At the r²SCAN level, an O atom (bonded to 2 Ga and 1 Zn; 2.72 Å from the defect) at interstitial H (charge +1; as a hydroxyl; nearest metals In at 2.4 Å, In at 2.6 Å, Ga at 2.9 Å, Ga at 3.0 Å and Zn at 3.2 Å) in a-InGaZnO$_{4}$ at a low density of 5.24 g/cm³ (remark: such values missed their lab check; a learned potential made the glass) shows an oxygen-17 quadrupolar coupling C_Q of 5.42 MHz and a quadrupole asymmetry parameter η of 0.57.
According to CCSD(T)//ωB97X-D3(BJ), the gas-phase dissociative ionization e⁻ + CoF2 → CoF + F⁺ + 2 e⁻ (remark: not checked against measurements; a ground state's spin is unsure) has a reaction threshold energy from thermochemistry at 0 K of 22.86 eV.
According to r2SCAN+rVV10, a 4-atom W cluster on W(110) (lowest flat-lying form) has a shortest intracluster W–W distance of 2.56 Å, a shortest adsorbate–W(surface) distance of 2.53 Å, a cluster charge by Bader (QTAIM) partitioning of -0.37 e, a net spin magnetisation of the cluster by Hirshfeld partitioning of 0.0 μB and a metal–support adhesion energy of the whole cluster, with the free cluster held in its adsorbed shape (positive if bound) of 17.87 eV.
At the HSE level, Al on Si's site next to N on O's site in alpha-quartz SiO2 (P3221) (charge +1, spin 1/2, about C1 symmetry, nucleus: N with 1 O at 1.34 Å, 1 Si at 1.82 Å and 1 Al at 1.92 Å, part of the defect and with the most spin) shows an a$_{iso}$(¹⁴N) of 35.4 MHz, an axial part b of the ¹⁴N hyperfine interaction (A∥ = a$_{iso}$ + 2b) of 35.4 MHz, a N↑ − N↓ in the atom's Voronoi cell of 0.666 electrons, a s-orbital spin population in the atom's PAW sphere of 0.021 electrons and a PAW-sphere p spin population of the atom of 0.443 electrons.
According to PBE0-D3(BJ)//ωB97X-D3(BJ), the gas-phase dissociative electron attachment e⁻ + InMe2(NHtBu) → InMe(NHtBu)⁻ + CH3 (remark: not checked against measurements) has a reaction threshold energy from thermochemistry at 0 K of 1.13 eV.
According to r²SCAN, the Holt-type inversion boundary lying in the (10-10) plane of hexagonal AlN (P6$_{3}$mc, No. 186) (laterally translated relative to the ideal structure, repeat distance of 30 Å) (remark: not checked against measurements) has a calculated bandgap narrowing of 3.484 eV, a valence band maximum relative to that of the perfect crystal of 2.679 eV and a ΔE$_{c}$ relative to the perfect crystal (positive = higher in energy) of -0.805 eV.
According to PBE0-D3(BJ), the gas-phase reaction Rh(hfac)3 → Rh(hfac)2 + hfac (hfac: hexafluoroacetylacetonato) has a Rh-O bond distance to the departing ligand in the reactant complex of 1.987 Å, a sum of Wiberg-Mayer bond orders to the leaving ligand of 0.84, a q$_{Bader}$(leaving ligand) in the reactant of -0.52 e and an electronic dissociation energy to unrelaxed fragments of 436 kJ mol⁻¹.
According to r²SCAN, manganese on a ruthenium site at an antiphase domain boundary lying on (112) in cubic AlRu (Pm-3m, No. 221) (1/2[11-1] translation, with the structure then moved off ideal parallel to the fault plane) has a magnetic moment of the manganese atom on the lattice site closest to the fault of 3.30 μB and a magnetic moment of the manganese atom at a site remote from the fault plane of 3.38 μB.
At the HSE level, interstitial H in YAl3N4 (Cm) (an ordered alloy) shows a shortest H–N bond length, q = +1 of 1.02 Å and a shortest H–Al bond length, q = -1 of 1.77 Å.
According to GGA-PBEsol, cubic Ta (Im-3m, No. 229) (stretched along [111] with all other stress components relaxed to a constant 4 GPa hydrostatic pressure, stress and strain in excess of their hydrostatic values) has a tensile Cauchy stress σ at a strain of 10% of 12.9 GPa, a tensile Cauchy stress σ at a strain of 12.5% of 15.7 GPa, a tensile Cauchy stress σ at a strain of 15% of 18.7 GPa, a tensile Cauchy stress σ at a strain of 17.5% of 21.5 GPa and a tensile Cauchy stress σ at a strain of 20% of 24.1 GPa.
At the RPBE on rescaled rev-vdW-DF2 geometries level, subsurface carbon occupying an interstitial position in Si-terminated CoSi$_{2}$(111) (2.0 × 10¹⁴ C atoms/cm², most stable position down to a depth of 2.58 Å) (remark: the same calculation in rev-vdW-DF2 missed its lab check on pure metals; the thin clean slab is slightly more stable with its upper planes slid) shows a carbon absorption energy from CH$_{4}$ gas with release of 2 H$_{2}$ to the gas phase (positive = endothermic) of 3.26 eV and an energy relative to the adsorbed state C* of -0.25 eV.
At the r²SCAN level, an O vacancy near the interface of amorphous HfO2 on amorphous InGaZnO4 (6.3 Å into the amorphous InGaZnO4 from interface 1, at a site bonded to 2 Ga + 1 In, Fermi level at the VBM of amorphous InGaZnO4, against O2 molecules) (remark: one site in one model; includes a wider rearrangement of the stack; not converged with the cell's size; not checked against measurements) shows a defect formation energy in charge state 0 of 3.95 eV.
At the ωB97M-V//ωB97X-D3(BJ) level, the gas-phase dissociation ZnH(OH)⁻ → ZnH + OH⁻ (remark: not checked against measurements; the ion is at best metastable) shows a 0 K dissociation energy of 2.44 eV.
At the detailed balance with unit sticking on optB88-vdW//rev-vdW-DF2 level, HN(CH$_{3}$)$_{2}$ on Co(0001) (remark: the same calculation in rev-vdW-DF2 missed its lab check on binding energies) shows a log₁₀ of the desorption rate coefficient in s⁻¹ at 200 °C of 5.6, a log₁₀ of the desorption rate coefficient in s⁻¹ at 300 °C of 7.5 and a log₁₀ of the desorption rate coefficient in s⁻¹ at 400 °C of 8.8.
According to transition-state theory on r2SCAN+rVV10, the reaction C6H6N* + H* → aniline at a full inhibitor layer of aniline (bound by aniline + OH* → C6H6N* + H2O; 2.3 per nm²) on hydroxylated ZrO$_{2}$(-111) in the monoclinic phase, with 4.5 bridging OH/nm² (1.33 nm² periodic slab model) (remark: this method missed its lab check on layers' densities and losses) has a log10 of the site-normalized net reaction rate in s⁻¹ at 150 °C, with competing channels neglected of -1.3, a log10 of the site-normalized net reaction rate in s⁻¹ at 250 °C, with competing channels neglected of 2.4, a log10 of the site-normalized net reaction rate in s⁻¹ at 350 °C, with competing channels neglected of 4.8 and a log10 of the site-normalized net reaction rate in s⁻¹ at 450 °C, with competing channels neglected of 6.6.
At the ωB97M-V//ωB97X-D3(BJ) level, gaseous AlCl(OiPr) (name: chloro(isopropoxo)aluminium) (remark: not checked against measurements) shows an IP_vert of 8.26 eV, an AIE (cation rearranges) of 6.93 eV, an electron affinity (vertical) of 1.47 eV, an electron affinity (adiabatic) of 2.09 eV and a vertical detachment energy of the anion of 2.56 eV.
According to RPBE//rev-vdW-DF2, the reaction Ru(C6H6)(chd)* → Ru(cyclo[CCHCHCHCHCH])(chd)* + H* on Ru(0001) precovered with 1.3 C6H6 per nm² (1.59 nm² cell, chd: 1,3-cyclohexadiene) (remark: this method puts whole depositions too far uphill) has a ΔE$_{rxn}$ (species adsorbed separately) of -1.37 eV.
At the ωB97M-V//PBE0-D3(BJ) level, the gas-phase reaction InH2(NEtMe) → InH2(NHMe) + C2H4 (remark: not checked against measurements) shows an enthalpy of activation at 298 K (one step) of 278.3 kJ mol⁻¹, a single-step Gibbs free energy barrier at 298 K and 1 bar of 275 kJ mol⁻¹, a single-step Gibbs free energy barrier at 500 K and 1 bar of 273 kJ mol⁻¹ and a single-step Gibbs free energy barrier at 700 K and 1 bar of 272 kJ mol⁻¹.
According to harmonic transition-state theory on rev-vdW-DF2, the reaction CH3CH2C* → CH3CHC* + H* on Si-terminated ZrSi2(021) (axes c < a < b) (remark: this method missed its lab check on barriers) has a log10(k$_{f}$/s⁻¹) at 200 °C of 5.5, a log10(k$_{f}$/s⁻¹) at 300 °C of 6.7, a log10(k$_{f}$/s⁻¹) at 400 °C of 7.6 and a 300 °C reverse rate constant per site at unit coverages, log10(k/s⁻¹) of 6.8.
At the r2SCAN-D4//ωB97X-D3(BJ) level, the gas-phase dissociative electron attachment e⁻ + Ga(C5Me5)Me2 → GaMe2 + C5Me5⁻ (remark: not checked against measurements) shows a reaction threshold energy from thermochemistry at 0 K of 1.35 eV.
At the r2SCAN+rVV10 level, Hf$_{0.5}$Zr$_{0.5}$O$_{2}$:Sc (6.25 cat%) in the monoclinic P21/c phase with compensating V_O on 1.56% of sites (lattice-matched to the polar phase's (001) plane under +2% biaxial strain, own minimum-energy orientation, cation disorder from a single Hf$_{15}$Zr$_{15}$Sc$_{2}$O$_{63}$ SQS) (remark: not checked against measurements) shows a one third of the trace of the static dielectric tensor at fixed strain of 18.1, a low-frequency clamped dielectric constant normal to the film, long and twofold axes in-plane of 20.3, a one third of the trace of the optical dielectric tensor of 4.67, an ε$_{min}$^S (static, smallest principal value) of 15.5, a middle principal static relative permittivity at fixed strain of 18.6 and a largest principal static dielectric constant at fixed strain of 20.3.
According to r2SCAN-D4//ωB97X-D3(BJ), the gas-phase dissociative electron attachment e⁻ + PtH → Pt + H⁻ (remark: not checked against measurements; a ground state's spin is unsure) has a reaction threshold energy from thermochemistry at 0 K of 2.86 eV.
According to LAK on r2SCAN geometries, an O atom (bonded to 2 In and 2 Zn; 2.68 Å from the defect) at an O vacancy (charge 0; the missing O was bonded to 2 In, 1 Ga and 1 Zn; nearest metals Zn at 1.4 Å, In at 2.3 Å, In at 2.4 Å, Ga at 2.4 Å and Zn at 3.5 Å) in amorphous phase of In-Ga-Zn-O with 2:1:1 cation stoichiometry (remark: such values missed their lab check; a learned potential made the glass; it may ionize in a larger cell) has an oxygen-17 quadrupolar coupling C_Q of 1.86 MHz.
At the ωB97M-V//r2SCAN+rVV10 with a CCSD(T) cluster correction level, the reaction SiCl2(g) + Cl* → SiCl3* (insertion in a surface bond) at a surface Si atom on Cl-covered Si0.5Ge0.5(001)-2×1, strained to the lattice of Si (−2.0%) (2.36 nm² cell) (remark: not checked against measurements; one random arrangement of the alloy) shows an E$_{ads}$ of the unreacted molecule (negative = bound) of -0.32 eV and a reaction energy from separated reactants to product of -1.66 eV.